Calculated properties

Formula & Symmetry & Case & Functional & Lowest energy to swap two atoms with a machine-learned force field (MLFF-optimized cells, not reoptimized by DFT) [eV] & E(lowest other ordering) − E(crystal) from an ML potential (ML-relaxed cells without DFT relaxation, smallest cells only unless clearly negative in another) [meV atom⁻¹] \\
\hline
rhombohedral Li$_2$PdAg$_2$ & R$\bar{3}$m, no. 166 & pair: Ag Pd & a learned potential & 0.05 & 42 \\
trigonal MgZr$_2$H$_6$ & P$\bar{3}$m1, no. 164 & pair: Mg Zr & a learned potential & 1.06 & 10 \\
tetragonal V$_7$Fe$_{17}$Ga$_4$Al$_4$ & I4/mmm, no. 139 & pair: Fe V & a learned potential & -0.08 & -1 \\
trigonal TiTa$_{10}$Nb$_3$C$_7$ & P3, no. 143 & pair: Nb Ta & a learned potential & 0.00 & 0.0 \\
HgZn2Se3 & Imm2 & pair: Hg Zn & a learned potential & 0.07 & 6 \\
tetragonal Ni$_2$Cu$_8$Al & I4/mmm, no. 139 & pair: Cu Ni & a learned potential & 0.49 & 46 \\
LiMg6B2 & P-6m2 & pair: Li Mg & a learned potential & -0.22 & -7 \\
Ni2InGa & Pmm2 & pair: Ga In & a learned potential & -0.22 & -43 \\
tetragonal TcAlGe & P4/nmm, no. 129 & pair: Al Ge & a learned potential & 0.00 & -31 \\
trigonal Hf$_3$RuOs$_2$ & P$\bar{3}$m1, no. 164 & pair: Os Ru & a learned potential & 0.01 & 1 \\
tetragonal Mg$_8$Cu$_2$AgIn$_3$ & P4/mmm, no. 123 & pair: In Mg & a learned potential & -0.03 & 0.0 \\
tetragonal Li$_5$Ag$_4$Sb$_3$ & I$\bar{4}$m2, no. 119 & pair: Ag Li & a learned potential & 0.03 & 0.0 \\
trigonal Zr$_2$MnCo$_4$SnSb$_2$ & P3m1, no. 156 & pair: Sb Sn & a learned potential & 0.11 & 15 \\
rhombohedral Ta$_3$Ru$_2$ & R$\bar{3}$m, no. 166 & - & a learned potential & -0.10 & -9 \\